Computed values

With PBE+D4, we obtain for Sr2Hg2CTe (P-6) a calculated Eg of 0.00 eV.
With GLLB-SC, we obtain for Ge2SeTe (Cm) (Cm order with 39% unlike pairs) (remark: doubtful) an electron band mass of 0.23 mₑ.
Calculations on BAlP2 (R3m) with DFT (PBEsol) yield a hole eff. mass (directional harmonic avg.) of 0.346 mₑ.
With TPSS, we obtain for Sr2HfSnO6 (P4/mmm) (at 3 GPa) a calculated Eg of 2.79 eV.